Calculated properties

| crystal | symmetry | theory | ρ$_{calc}$ [g cm⁻³] | average nearest-neighbor distance ⟨d$_{NN}$⟩ [angstrom] | a-axis length [angstrom] | unit cell dimension b [angstrom] | cell length c [angstrom] | β angle of the conventional unit cell [degrees] |
|---|---|---|---|---|---|---|---|---|
| HfSi$_{3}$O$_{8}$ | C2/m | DFT-r2SCAN | 6.108 | 1.805 | 8.555 | 5.719 | 4.346 | 92.37 |